Simulation summary

MoVS3Te (P3m1) was studied in rVV10+SOC, where its density of states within about 0.2 eV of the Fermi level equals 0.272 states/eV per atom, its largest spin moment on one atom equals 0.706 μB and its largest orbital moment on one atom, in size equals 0.007 μB.
C49 ZrSi2 was studied in hybrid DFT (HSE06), where its density of states within about 0.2 eV of the Fermi level equals 0.223 states/eV per atom.
HfTaNbC3 (P3m1) (under biaxial strain of +2.4% in the (11-20) plane) was studied in HSEsol+SOC, where its density of states within about 0.2 eV of the Fermi level equals 0.237 states/eV per atom.
Within DFT (LDA), MnIrRhSn (Pmmm) (lattice fixed to that of MnCoIrSn) is found to have a density of states within about 0.2 eV of the Fermi level of 0.781 states/eV per atom, a mean Fermi velocity of 3.102 10⁵ m/s, a spin polarisation near the Fermi level of 4.41 % and a largest spin moment on one atom of 3.183 μB.
MgY2ScC (P4/mmm) was studied in WC, where its density of states within about 0.2 eV of the Fermi level equals 1.030 states/eV per atom.
Within rev-vdW-DF2, ScZrRh2 (Fm-3m) is found to have a density of states within about 0.2 eV of the Fermi level of 0.797 states/eV per atom and a mean Fermi velocity of 4.229 10⁵ m/s.
Within hybrid DFT (HSE06), Cu5Al3 (Cmmm) is found to have a density of states within about 0.2 eV of the Fermi level of 0.189 states/eV per atom.
bcc Na (under biaxial strain of -1.5% in the (111) plane) was studied in DFT (r2SCAN), where its density of states within about 0.2 eV of the Fermi level equals 0.439 states/eV per atom, its mean Fermi velocity equals 11.23 10⁵ m/s, its Drude plasma energy (mean over directions) equals 6.157 eV, its Drude plasma energy (in the basal plane) equals 6.162 eV, its Drude plasma energy (along c) equals 6.148 eV and its resistivity times mean free path, ρλ (mean over directions) equals 14.14 10⁻¹⁶ Ω m². Experiment gives unstrained Na (Im-3m) a plasma energy of 5.91 eV (from optical plasma edge, core polarisation neglected). Experiment gives unstrained Na (bcc, Im-3m) a plasma energy of 5.71 eV (optical).
Within v2-sregTM, BaHfP2 (R-3m) is found to have a density of states within about 0.2 eV of the Fermi level of 0.160 states/eV per atom and a mean Fermi velocity of 4.961 10⁵ m/s.
HfAuCd2 (F-43m) was studied in hybrid DFT (HSE06), where its density of states within about 0.2 eV of the Fermi level equals 0.351 states/eV per atom, its mean Fermi velocity equals 6.994 10⁵ m/s, its shear modulus (Hill average) equals 31.37 GPa, its Young's modulus (Hill average) equals 86.00 GPa, its elastic constant C11 equals 124.9 GPa and its elastic constant C12 equals 104.0 GPa.
HfNbCSn (P63mc) was studied in OFR2, where its density of states within about 0.2 eV of the Fermi level equals 0.536 states/eV per atom.
Within optB86b-vdW, Co2Pt2CuAl (P4mm) is found to have a density of states within about 0.2 eV of the Fermi level of 0.845 states/eV per atom, a spin polarisation near the Fermi level of -44.73 % and a largest spin moment on one atom of 1.894 μB.